With r²SCAN, we obtain for SrCaVO3 in P2/m (1 + 1 superlattice) (remark: not the ground state) a maximum site-projected spin moment of 2.441 Bohr magnetons.
Calculations on MgMnMo2O8 in P2 (superlattice, 1/1 stacking) with AM05+SOC yield a maximum site-projected spin moment of 4.204 Bohr magnetons and a largest magnitude of the atomic orbital moment μL of 0.004 Bohr magnetons.
With LDA+U+SOC, we obtain for LaPrS2Cl2 in P4mm (superlattice, 1/1 stacking) a maximum site-projected spin moment of 1.842 Bohr magnetons and a largest magnitude of the atomic orbital moment μL of 3.165 Bohr magnetons.
With r²SCAN, we obtain for MnSe in P63/mmc (remark: not the ground state; doubtful: it relaxed to a cell whose proportions differ from the given one's by over 8%) a maximum site-projected spin moment of 4.399 Bohr magnetons.